Calculated properties

compound	space group	functional	result	measured
CePt2B	P6222, no. 180	r²SCAN	maximum local magnetic moment 0.92 Bohr magnetons; magnetisation μ0M 0.17 T; magnitude of the spin polarization at the Fermi level 27 %; magnetic energy difference ΔE = E_other − EFM (lowest-energy other order) 3 meV per magnetic atom	-
NaFe2Zn2As3	P2/c, no. 13	r²SCAN	maximum local magnetic moment 3.03 Bohr magnetons; magnetisation μ0M 0.00 T; magnitude of the spin polarization at the Fermi level 0.0 %; magnetic energy difference ΔE = E_other − EFM (lowest-energy other order) -144 meV per magnetic atom	-
CoThN2	P4/mmm, no. 123	r²SCAN	maximum local magnetic moment 1.15 Bohr magnetons; magnetisation μ0M 0.00 T; magnitude of the spin polarization at the Fermi level 0.0 %; magnetic energy difference ΔE = E_other − EFM (lowest-energy other order) -23 meV per magnetic atom	-
Co2NbSn	Fm-3m, no. 225	r2SCAN+rVV10	maximum local magnetic moment 1.44 Bohr magnetons; magnetisation μ0M 0.60 T; magnitude of the spin polarization at the Fermi level 92 %; magnetic energy difference ΔE = E_other − EFM (lowest-energy other order) 83 meV per magnetic atom	saturation moment per atom 0.13 μB (L2_1)
Ba4Co3O9	Cm	r2SCAN+U	maximum local magnetic moment 2.91 Bohr magnetons; magnetisation μ0M 0.00 T; magnetic energy difference ΔE = E_other − EFM (lowest-energy other order) -19 meV per magnetic atom	-
NaFe5O8	Pmna, no. 53	r2SCAN+U	maximum local magnetic moment 3.95 Bohr magnetons; magnetisation μ0M 0.39 T; magnetic energy difference ΔE = E_other − EFM (lowest-energy other order) -259 meV per magnetic atom	-
CrWO4	Cmmm, no. 65	r2SCAN+U	maximum local magnetic moment 2.47 Bohr magnetons; magnetisation μ0M 0.73 T; magnetic energy difference ΔE = E_other − EFM (lowest-energy other order) 7 meV per magnetic atom	-
HfCrB4	Cmmm	r²SCAN	maximum local magnetic moment 1.20 Bohr magnetons; magnetisation μ0M 0.00 T; magnitude of the spin polarization at the Fermi level 0.0 %; magnetic energy difference ΔE = E_other − EFM (lowest-energy other order) -14.6 meV per magnetic atom	-